Crystal	Symmetry	Theory	Result
Cu2 Pd1 Pt9	P4/mmm	DFT (r2SCAN)	DOS at E_F 0.89 per eV per atom
Bi1 Dy2 Na3 Te6	C2/m	r2SCAN+rVV10	splitting of the top two valence bands 0.00 eV
I2 O8 Rb1 V1	P-1	DFT (r2SCAN)	EFG tensor eigenvalue V_zz for Rb -2.60 ×10²¹ V/m²; electric field gradient asymmetry η at the rubidium nucleus 0.67; absolute value of eQV_zz/h at the rubidium nucleus 8.38 MHz; max. NQR freq. (Rb) 4.49 MHz; EFG tensor eigenvalue V_zz for V -5.82 ×10²¹ V/m²; electric field gradient asymmetry η at the vanadium nucleus 0.67
Fr2 S4 Zn3	Ibam	r2SCAN+rVV10	Zn 3d orbital occupancy per atom 10; DOS-weighted average of E − E_VBM over occupied Zn 3d states -5.84 eV; S 3p orbital occupancy per atom 5.3; DOS-weighted average of E − E_VBM over occupied S 3p states -1.79 eV
Br4 I1 Tl1	C2/c	r2SCAN+rVV10	mean net atomic charge of Tl from Bader analysis 1.12 e; mean net atomic charge of I from Bader analysis 0.26 e; mean net atomic charge of Br from Bader analysis -0.35 e
H6 Rb4 Zn1	Cm	DFT (r2SCAN)	hull distance 55 meV per atom; energy of cohesion 1.93 eV per atom; ρ 2.74 g/cm3
Bi1 Ge2 Li1 O6	C2/c	r2SCAN shifted to the HSE06 gap	RI at 589 nm (almost normal to the bc plane) 1.93; n_b(589 nm) 1.96; n(589 nm) at 9° from c 1.98
Fe1 Mg6 O8 Zn1	Cmmm	r2SCAN+U	splitting between the top valence band and the next same-spin band 0.61 eV
Cu2 Eu1 Ge2	I4/mmm	r2SCAN+U	average spin moment per Eu atom including induced moments 7.01 Bohr magnetons
Ba1 In1 Sn2 Zn1	I-4m2	DFT (r2SCAN)	DOS at E_F 0.23 per eV per atom
KDyMnSe3	Cmcm	r2SCAN+rVV10	ΔE_f -1.66 eV per atom
Rh2 Te3	R-3c	DFT (r2SCAN)	Rh 4d orbital occupancy per atom 8.3; mean energy of the filled rhodium 4d states measured from the Fermi level -2.95 eV; Te 5s orbital occupancy per atom 1.8; mean energy of the filled tellurium 5s states measured from the Fermi level -12.02 eV; Te 5p orbital occupancy per atom 4.1; mean energy of the filled tellurium 5p states measured from the Fermi level -3.80 eV
Mn3FeCr2(PO4)6	P1	r2SCAN+U	C11 236 GPa; C12 115 GPa; C13 114 GPa; C22 235 GPa; C23 117 GPa; C33 232 GPa
Ag4 Cl5	P-1	r2SCAN+rVV10	mean Bader basin volume V_Bader of Ag 18.3 Å³; mean Bader basin volume V_Bader of Cl 24.2 Å³
At1 Cu1 O6 Sr1	P312	r2SCAN+U	size of the spin moment per copper atom with spin-orbit interaction included 1.00 Bohr magnetons; size of the spin moment per oxygen atom with spin-orbit interaction included 0.15 Bohr magnetons
Cl6 Na1 Tc1 Tl1	P-31c	r2SCAN+rVV10	absolute value of eQV_zz/h at the chlorine nucleus 30.4 MHz; max. NQR freq. (Cl) 15.3 MHz